Within PET-OMAD-S (machine-learned potential), orthorhombic AlIrLa [Pnma] is found to have a lowest zone-center optical phonon frequency (negative if imaginary) of 56.42 cm^-1.
Within PBEsol, tetragonal Ga$_4$Ir$_5$Nb [P4/mmm] is found to have a lowest zone-center optical phonon frequency (negative if imaginary) of 47.03 cm^-1.
Cs2TeI4 [I4/mmm] was studied in PBEsol, where its lowest zone-center optical phonon frequency (negative if imaginary) equals 13.42 cm^-1.
cubic RhMgSb [F-43m] was studied in PBEsol, where its lowest zone-center optical phonon frequency (negative if imaginary) equals 171.2 cm^-1.
Within PET-OMat-S (machine-learned potential), tetragonal Co$_4$ZrP$_2$ [P4$_2$/mnm] is found to have a lowest zone-center optical phonon frequency (negative if imaginary) of 121.4 cm^-1.
Ag3Zn2F8 [C2/m] was studied in PET-MAD-S 1.6 (machine-learned potential), where its lowest zone-center optical phonon frequency (negative if imaginary) equals -51.00 cm^-1.
monoclinic Cr$_2$Sr$_3$O$_8$ [C2] was studied in PBEsol, where its lowest zone-center optical phonon frequency (negative if imaginary) equals 20.62 cm^-1.
Within PET-OMat-S (machine-learned potential), monoclinic AuSr$_2$N [P2$_1$/m] is found to have a lowest zone-center optical phonon frequency (negative if imaginary) of 41.34 cm^-1.
orthorhombic HfFe$_2$PbO$_6$ [Pmn2$_1$] was studied in MACE-MPA-0 (machine-learned potential) (remark: not the ground state), where its lowest zone-center optical phonon frequency (negative if imaginary) equals 66.09 cm^-1.
orthorhombic RuMo$_2$Nb$_3$ [Cmmm] was studied in PET-OMat-S (machine-learned potential), where its lowest zone-center optical phonon frequency (negative if imaginary) equals 124.6 cm^-1.
tetragonal Sr$_4$Sb$_2$O [I4mm] was studied in PBEsol, where its lowest zone-center optical phonon frequency (negative if imaginary) equals 65.85 cm^-1.
Within PBEsol, monoclinic TaTiO$_4$ [P2$_1$/c] is found to have a lowest zone-center optical phonon frequency (negative if imaginary) of 78.97 cm^-1.
Within PBEsol, orthorhombic PdRb$_2$F$_3$Cl [Amm2] is found to have a lowest zone-center optical phonon frequency (negative if imaginary) of 66.77 cm^-1.
Within PET-MAD-S 1.6 (machine-learned potential), trigonal Sn$_4$CuAuPd$_2$ [P-3m1] is found to have a lowest zone-center optical phonon frequency (negative if imaginary) of 53.94 cm^-1.
Within PBEsol, tetragonal GaRu$_4$Y$_5$ [P4/mmm] is found to have a lowest zone-center optical phonon frequency (negative if imaginary) of 43.27 cm^-1.
Within PBEsol, tetragonal Ga$_2$CuPtCa [P4/nmm] is found to have a lowest zone-center optical phonon frequency (negative if imaginary) of -35.14 cm^-1.
rhombohedral CuAg$_6$ [R-3] was studied in PBEsol, where its lowest zone-center optical phonon frequency (negative if imaginary) equals 92.53 cm^-1.
BaSr2Au6 [P6/mmm] was studied in PET-OMat-S (machine-learned potential), where its lowest zone-center optical phonon frequency (negative if imaginary) equals 33.33 cm^-1.
rhombohedral HgCd$_2$MgTe$_4$ [R3m] was studied in PET-OMat-S (machine-learned potential), where its lowest zone-center optical phonon frequency (negative if imaginary) equals 21.35 cm^-1.
Within PBEsol, tetragonal Al$_2$Ir$_2$La [P4/nmm] is found to have a lowest zone-center optical phonon frequency (negative if imaginary) of 44.18 cm^-1.
trigonal Al$_2$CuNiCo [P3m1] was studied in PBEsol, where its lowest zone-center optical phonon frequency (negative if imaginary) equals 144.1 cm^-1.
tetragonal LaBa$_8$ [I4/mmm] was studied in MACE-MPA-0 (machine-learned potential), where its lowest zone-center optical phonon frequency (negative if imaginary) equals 34.51 cm^-1.
Within PBEsol, rhombohedral Ir$_6$Ta$_7$ [R-3m] is found to have a lowest zone-center optical phonon frequency (negative if imaginary) of -32.07 cm^-1.
Within PET-OMat-S (machine-learned potential), tetragonal PdFe$_4$Hf$_5$ [P4/mmm] is found to have a lowest zone-center optical phonon frequency (negative if imaginary) of 37.90 cm^-1.